Computed values

tetragonal Pt₂Si was studied in r2SCAN + SOC + Boltzmann transport (remark: the same calculation in r2SCAN missed its lab check), where its electron mean free path λ along a at 295 K, from the ρλ product and the phonon-limited resistivity equals 32.1 nm, its λ_c at 295 K, electron mean free path from (ρλ)_c/ρ_ph,c equals 14.8 nm, its current-weighted electron MFP along a at 295 K equals 36.0 nm and its current-weighted electron MFP along c at 295 K equals 23.9 nm. Within r2SCAN + SOC + Boltzmann transport, In2 Li1 Rh1 [Fm-3m, cubic] (remark: the same calculation in r2SCAN missed its lab check) is found to have a λ_mfp at 295 K, from ρλ/ρ_e-ph of 10.7 nm and a current-weighted mean electron scattering length λ_mfp at 295 K of 11.2 nm. Ni2TaAl [Fm-3m] was studied in RPBE + Boltzmann transport (remark: the same calculation in r2SCAN missed its lab check; the lattice has imaginary phonons at 295 K in one or more functionals; the mean free path is too short for Boltzmann transport to be reliable), where its λ_mfp at 295 K, from ρλ/ρ_e-ph equals 1.99 nm and its current-weighted mean electron scattering length λ_mfp at 295 K equals 2.32 nm. Within r2SCAN + SOC + Boltzmann transport, Pd3In [Pm-3m] (remark: the same calculation in r2SCAN missed its lab check) is found to have a λ_mfp at 295 K, from ρλ/ρ_e-ph of 9.54 nm and a current-weighted mean electron scattering length λ_mfp at 295 K of 12.2 nm. Within PBEsol + Boltzmann transport, CrB-type ZrAl [Cmcm, orthorhombic] (remark: the same calculation in r2SCAN missed its lab check) is found to have an electron mean free path λ along a at 295 K, from the ρλ product and the phonon-limited resistivity of 3.57 nm, an electron mean free path λ along b at 295 K, from the ρλ product and the phonon-limited resistivity of 3.90 nm, a λ_c at 295 K, electron mean free path from (ρλ)_c/ρ_ph,c of 4.46 nm, a current-weighted electron MFP along a at 295 K of 4.27 nm, a current-weighted average electronic mean free path in the b direction at 295 K of 4.03 nm and a current-weighted electron MFP along c at 295 K of 4.82 nm. Within r2SCAN + Boltzmann transport, P1 Pd5 Zn1 [P4/mmm, tetragonal] (remark: this method missed its lab check) is found to have an electron mean free path λ along a at 295 K, from the ρλ product and the phonon-limited resistivity of 13.5 nm, a λ_c at 295 K, electron mean free path from (ρλ)_c/ρ_ph,c of 11.5 nm, a current-weighted electron MFP along a at 295 K of 14.7 nm and a current-weighted electron MFP along c at 295 K of 12.3 nm. Cu1 Mg2 [Fddd, orthorhombic] (axes labelled so that c > b > a) was studied in PBEsol + Boltzmann transport (remark: the same calculation in r2SCAN missed its lab check), where its electron mean free path λ along a at 295 K, from the ρλ product and the phonon-limited resistivity equals 23.6 nm, its electron mean free path λ along b at 295 K, from the ρλ product and the phonon-limited resistivity equals 21.4 nm, its λ_c at 295 K, electron mean free path from (ρλ)_c/ρ_ph,c equals 23.6 nm, its current-weighted electron MFP along a at 295 K equals 25.0 nm, its current-weighted average electronic mean free path in the b direction at 295 K equals 23.0 nm and its current-weighted electron MFP along c at 295 K equals 25.6 nm. Os2 Sc1 [P6₃/mmc, hexagonal] was studied in r2SCAN + SOC + Boltzmann transport (remark: the same calculation in r2SCAN missed its lab check; the mean free path is too short for Boltzmann transport to be reliable), where its electron mean free path λ along a at 295 K, from the ρλ product and the phonon-limited resistivity equals 1.25 nm, its λ_c at 295 K, electron mean free path from (ρλ)_c/ρ_ph,c equals 1.26 nm, its current-weighted electron MFP along a at 295 K equals 1.40 nm and its current-weighted electron MFP along c at 295 K equals 1.37 nm. Within r2SCAN + SOC + Boltzmann transport, In2 Li1 Pd1 [Fm-3m, cubic] (remark: the same calculation in r2SCAN missed its lab check) is found to have a λ_mfp at 295 K, from ρλ/ρ_e-ph of 12.6 nm and a current-weighted mean electron scattering length λ_mfp at 295 K of 13.6 nm. Within r2SCAN + Boltzmann transport, C49 ZrSi₂ (remark: this method missed its lab check) is found to have an electron mean free path λ along a at 295 K, from the ρλ product and the phonon-limited resistivity of 15.3 nm, an electron mean free path λ along b at 295 K, from the ρλ product and the phonon-limited resistivity of 12.3 nm, a λ_c at 295 K, electron mean free path from (ρλ)_c/ρ_ph,c of 15.2 nm, a current-weighted electron MFP along a at 295 K of 17.0 nm, a current-weighted average electronic mean free path in the b direction at 295 K of 13.1 nm and a current-weighted electron MFP along c at 295 K of 16.7 nm. Within PBEsol + Boltzmann transport, Cu1 Pt7 [Fm-3m, cubic] (remark: the same calculation in r2SCAN missed its lab check) is found to have a λ_mfp at 295 K, from ρλ/ρ_e-ph of 6.02 nm and a current-weighted mean electron scattering length λ_mfp at 295 K of 7.40 nm. Ru2 Si1 [Pnma, orthorhombic] was studied in RPBE + Boltzmann transport (remark: the same calculation in r2SCAN missed its lab check; the mean free path is too short for Boltzmann transport to be reliable), where its electron mean free path λ along a at 295 K, from the ρλ product and the phonon-limited resistivity equals 2.59 nm, its electron mean free path λ along b at 295 K, from the ρλ product and the phonon-limited resistivity equals 3.28 nm, its λ_c at 295 K, electron mean free path from (ρλ)_c/ρ_ph,c equals 2.86 nm, its current-weighted electron MFP along a at 295 K equals 3.01 nm, its current-weighted average electronic mean free path in the b direction at 295 K equals 3.82 nm and its current-weighted electron MFP along c at 295 K equals 3.26 nm. B2 RuGa [Pm-3m, cubic] was studied in RPBE + Boltzmann transport (remark: the same calculation in r2SCAN missed its lab check), where its λ_mfp at 295 K, from ρλ/ρ_e-ph equals 4.48 nm and its current-weighted mean electron scattering length λ_mfp at 295 K equals 4.99 nm. Within r2SCAN + Boltzmann transport, Al1 Pd1 [P2₁3, cubic] (remark: this method missed its lab check) is found to have a λ_mfp at 295 K, from ρλ/ρ_e-ph of 14.0 nm and a current-weighted mean electron scattering length λ_mfp at 295 K of 15.8 nm. Ag1 In1 Li2 [F-43m, cubic] was studied in PBEsol + Boltzmann transport (remark: the same calculation in r2SCAN missed its lab check), where its λ_mfp at 295 K, from ρλ/ρ_e-ph equals 12.8 nm and its current-weighted mean electron scattering length λ_mfp at 295 K equals 13.3 nm. NbS [P-6m2] was studied in r2SCAN + Boltzmann transport (remark: this method missed its lab check), where its electron mean free path λ along a at 295 K, from the ρλ product and the phonon-limited resistivity equals 4.18 nm, its λ_c at 295 K, electron mean free path from (ρλ)_c/ρ_ph,c equals 4.90 nm, its current-weighted electron MFP along a at 295 K equals 4.45 nm and its current-weighted electron MFP along c at 295 K equals 5.15 nm. Bi1 Li1 [P4/mmm, tetragonal] was studied in RPBE + Boltzmann transport (remark: the same calculation in r2SCAN missed its lab check), where its electron mean free path λ along a at 295 K, from the ρλ product and the phonon-limited resistivity equals 8.63 nm, its λ_c at 295 K, electron mean free path from (ρλ)_c/ρ_ph,c equals 6.50 nm, its current-weighted electron MFP along a at 295 K equals 8.80 nm and its current-weighted electron MFP along c at 295 K equals 7.37 nm. Al6 Re1 [Cmcm, orthorhombic] was studied in r2SCAN + Boltzmann transport (remark: this method missed its lab check), where its electron mean free path λ along a at 295 K, from the ρλ product and the phonon-limited resistivity equals 6.27 nm, its electron mean free path λ along b at 295 K, from the ρλ product and the phonon-limited resistivity equals 6.53 nm, its λ_c at 295 K, electron mean free path from (ρλ)_c/ρ_ph,c equals 5.02 nm, its current-weighted electron MFP along a at 295 K equals 6.87 nm, its current-weighted average electronic mean free path in the b direction at 295 K equals 7.44 nm and its current-weighted electron MFP along c at 295 K equals 5.91 nm. Be2 Re1 [P6₃/mmc, hexagonal] was studied in r2SCAN + Boltzmann transport (remark: this method missed its lab check), where its electron mean free path λ along a at 295 K, from the ρλ product and the phonon-limited resistivity equals 6.48 nm, its λ_c at 295 K, electron mean free path from (ρλ)_c/ρ_ph,c equals 6.33 nm, its current-weighted electron MFP along a at 295 K equals 6.90 nm and its current-weighted electron MFP along c at 295 K equals 6.94 nm. δ-Ni₂Al₃ [P-3m1, trigonal] was studied in RPBE + Boltzmann transport (remark: the same calculation in r2SCAN missed its lab check), where its electron mean free path λ along a at 295 K, from the ρλ product and the phonon-limited resistivity equals 23.7 nm, its λ_c at 295 K, electron mean free path from (ρλ)_c/ρ_ph,c equals 26.5 nm, its current-weighted electron MFP along a at 295 K equals 25.7 nm and its current-weighted electron MFP along c at 295 K equals 29.3 nm. B2 Ta3 [P4/mbm, tetragonal] was studied in PBEsol + Boltzmann transport (remark: the same calculation in r2SCAN missed its lab check), where its electron mean free path λ along a at 295 K, from the ρλ product and the phonon-limited resistivity equals 16.6 nm, its λ_c at 295 K, electron mean free path from (ρλ)_c/ρ_ph,c equals 18.0 nm, its current-weighted electron MFP along a at 295 K equals 18.2 nm and its current-weighted electron MFP along c at 295 K equals 18.9 nm. D019 Ni₃Sn was studied in r2SCAN + SOC + Boltzmann transport (remark: the same calculation in r2SCAN missed its lab check), where its electron mean free path λ along a at 295 K, from the ρλ product and the phonon-limited resistivity equals 11.3 nm, its λ_c at 295 K, electron mean free path from (ρλ)_c/ρ_ph,c equals 10.7 nm, its current-weighted electron MFP along a at 295 K equals 12.6 nm and its current-weighted electron MFP along c at 295 K equals 12.0 nm. Within RPBE + Boltzmann transport, Rh [Fm-3m] is found to have a λ_mfp at 295 K, from ρλ/ρ_e-ph of 6.68 nm and a current-weighted mean electron scattering length λ_mfp at 295 K of 7.29 nm. Within r2SCAN + SOC + Boltzmann transport, In1 Li2 Pt1 [F-43m, cubic] (remark: the same calculation in r2SCAN missed its lab check) is found to have a λ_mfp at 295 K, from ρλ/ρ_e-ph of 10.3 nm and a current-weighted mean electron scattering length λ_mfp at 295 K of 10.9 nm.